| Compound | Symmetry | Case | Functional | Remark | Result | experimental value |
|---|---|---|---|---|---|---|
| BaCsSb | P4/nmm, #129 | - | PET-OMAD-S (machine-learned potential) | - | stiffness matrix element C44 1.74 GPa; ω$_{max}$(Γ) of the simulation cell 110.2 cm-1; Poisson's ratio (Hill) 0.365; longitudinal wave velocity of the polycrystalline aggregate 2.022 km s⁻¹; polycrystalline shear wave velocity 0.931 km s⁻¹; θ$_D$ from elastic constants 84.39 K | - |
| NbNi2 | Fd-3m | - | SevenNet-l3i5 (machine-learned potential) | - | mean atomic volume 13.0 A^3/atom | - |
| ordered RhAl$_{0.5}$Ga$_{0.5}$ | Fm-3m, #225 | superlattice with 1/1 periodicity | PET-MAD-S 1.6 (machine-learned potential) | - | enthalpy of formation -0.95 eV per atom | - |
| ordered Ba$_{0.5}$Sr$_{0.5}$MgPH | P3m1, #156 | superlattice with 1/1 periodicity | HSE06 | - | conduction-band effective mass 0.39 m0 | - |
| Mo$_2$VTiSe$_4$Te$_4$ | P3m1, #156 | superlattice with 2/2 periodicity | r2SCAN+rVV10 | - | enthalpy of formation -0.64 eV per atom | - |
| ordered Cd$_{0.5}$Hg$_{0.5}$S | R-3m, #166 | - | r2SCAN+rVV10 | doubtful: it includes the strain energy of another functional's geometry | enthalpy of formation -0.42 eV per atom | - |
| AlZn$_2$La$_4$ | R-3m, #166 | - | PET-OMat-S (machine-learned potential) | - | bulk elastic modulus 37 GPa | - |
| Ru$_4$CoMnSb$_2$ | P4/mmm, #123 | superlattice with 1/1 periodicity | PET-OMat-S (machine-learned potential) | - | bulk elastic modulus 177 GPa | - |
| GaAlTiCd | Pmmm, #47 | superlattice with 1/1 periodicity | MACE-MPA-0 (machine-learned potential) | - | mean atomic volume 16.8 A^3/atom | - |
| GaBiAl2O6 | R3 | 1 + 1 superlattice | HSE06 | - | density 7.020 g/cc; avg. NN distance r$_{NN}$ 1.934 Å; a 5.127 Å; cell parameter along the c axis 13.36 Å; average distance d$_{avg}$ from Bi to the 6 nearest atoms 2.366 Å; average distance d$_{avg}$ from Ga to the 6 nearest atoms 2.033 Å | - |
| VNbZr$_2$C$_2$N$_2$ | Pmm2, #25 | superlattice with 1/1 periodicity | r²SCAN | - | density 7.007 g/cc; avg. NN distance r$_{NN}$ 2.197 Å; a 3.085 Å; lattice parameter b 5.350 Å; cell parameter along the c axis 5.432 Å; average distance d$_{avg}$ from Nb to the 6 nearest atoms 2.274 Å | - |
| MnVNbZr | P4/mmm, #123 | superlattice with 1/1 periodicity | BEEF-vdW | - | calculated VBM–CBM gap 0.00 eV | - |
| Ca2LiCdGa6 | P-4m2 | 2 + 2 superlattice | HSE06 | - | density of electronic states g(E) within roughly 0.4 eV on either side of the Fermi level 0.239 states/eV per atom | - |
| KCuC2 | P4/mmm | - | HSE06 | - | enthalpy of formation 0.23 eV per atom | - |
| zirconium(IV) sulfide | Fm-3m, #225 | - | r²SCAN | doubtful: the gap is so narrow that the bands may be crossed or inverted | calculated VBM–CBM gap 0.13 eV | ZrS2 (P-3m1): band gap = 1.7 eV |
| Co$_2$MoCrTi$_4$ | P4/mmm, #123 | superlattice with 1/1 periodicity | r²SCAN | doubtful: it includes the strain energy of another functional's geometry | enthalpy of formation -0.18 eV per atom | - |